Q: What does r²SCAN give for the V3Rh/3C-SiC(001) contact?
A: The interface energy is 1.87 J/m².

Q: What does r²SCAN give for Co/Pb?
A: The interface energy is 1.006 J/m² and the work of separation is 1.702 J/m².

Task: estimate the r²SCAN result for PdGa5 on O-terminated diamond(111).
Answer: interface energy -3.86 J/m²

Task: estimate the r²SCAN result for the Cr3Ga/diamond(110) contact.
Answer: interface energy 3.97 J/m²